Calculated properties

TiPd₃Si₈ in Pm3̄m was studied in DFT (r2SCAN), where its density equals 4.979 g/cm³, its mean distance to the nearest neighbour equals 2.513 Å, its lattice constant a equals 5.822 Å and its mean distance from the Ti site to its 8 nearest neighbours equals 2.558 Å. antifluorite magnesium methanide ((001)-plane biaxial strain: +3%, cell clamped out of plane) was studied in DFT (r2SCAN), where its mean distance to the nearest neighbour equals 2.395 Å, its shortest distance from C to its first shell of neighbours equals 2.395 Å and its longest distance from C to its first shell of neighbours equals 2.395 Å. Within DFT (r2SCAN), V₂Ru₃In in P4/mmm is found to have a density of states within about 0.2 eV of the Fermi level of 1.003 states/eV per atom, a Drude plasma energy (mean over directions) of 3.492 eV, a Drude plasma energy (in the basal plane) of 4.086 eV, a Drude plasma energy (along c) of 1.789 eV, a resistivity times mean free path, ρλ (mean over directions) of 11.34 10⁻¹⁶ Ω m² and a resistivity times mean free path, ρλ (in the basal plane) of 8.553 10⁻¹⁶ Ω m². Ti4Al in I4/m (on the lattice of Zr4Al) was studied in DFT (PBEsol), where its resistivity times mean free path, ρλ (mean over directions) equals 18.91 10⁻¹⁶ Ω m², its resistivity times mean free path, ρλ (in the basal plane) equals 18.04 10⁻¹⁶ Ω m² and its resistivity times mean free path, ρλ (along c) equals 20.93 10⁻¹⁶ Ω m².